DFT results

Q: What does DFT (PBEsol) give for Sn2Cu2Ba [C2/m] (compare: mixture)?
A: The PBEsol equilibrium volume is 23.21 Å^3/atom and the E_f (PBEsol) is -0.374 eV atom⁻¹.

Q: What does r²SCAN+rVV10 give for MoHfAs4 [Cm]?
A: The mean atomic volume is 18.2 Å^3/atom.

Q: What does r2SCAN meta-GGA give for Sc2H2S [P-3m1]?
A: The mean atomic volume is 12.5 Å^3/atom.

Q: What does DFT (PBEsol) give for WRePt [P-6m2]?
A: The E_f is 0.04 eV atom⁻¹.

Task: estimate the r2SCAN meta-GGA result for Ti3NaN4 [Pmmm].
Answer: magnetic moment 0.00 μB per atom

Q: What does a calculation of effective masses (r²SCAN on HSE06's structure, without spin-orbit coupling) give for GaSnSbO6 [P312]?
A: The ⟨mh*⟩ is 2.73 m₀, the conduction-band density of states effective mass is 0.21 m₀, the electron effective mass in the lightest direction is 0.21 m₀, the electron effective mass in the heaviest direction is 0.22 m₀, the CB to CB+1 separation ΔE at the CBM k-point is 5.00 eV and the hole DOS mass is 9.82 m₀.

Task: estimate the r2SCAN meta-GGA result for YAu8 [I4/mmm].
Answer: mean atomic volume 18.6 Å^3/atom

Q: What does crystal optics for second-harmonic generation (r²SCAN's bands, shifted to HSE06's gap) give for Tl2V4O13Te [P1] (wavelength: 1064)?
A: The Poynting-vector walk-off ρ (optimal PM direction, λ = 1064 nm) is 11.5 degrees, the Δn at 1064 nm is 0.347 and the min. phase-matched λ2ω is 467 nm.